Computed values

| Compound | Case | Theory | Remark | log10(k/s⁻¹) from the adsorbed state at 250 °C |
|---|---|---|---|---|
| OH-terminated amorphous SiO$_{2}$ (4.1 OH nm⁻²) | reaction [C2H3O2]* + HfCp(OMe)3 → OMe* + [C2H3O2]Hf(C5H5)(OMe)2 (HfCp(OMe)3 = (cyclopentadienyl)trimethoxohafnium) at a full inhibitor layer of acetic acid (bound by AcOH + OH* → C2H3O2* + H2O; 3.4 per nm²), less one molecule per cell,, 1.45 nm² supercell, gas pressure 10 Pa | transition-state theory on rev-vdW-DF2//r2SCAN+rVV10 | not checked against measurements; one patch of a glass that a learned potential made; the slab has a lower form; with estimated vibrations | 2.4 |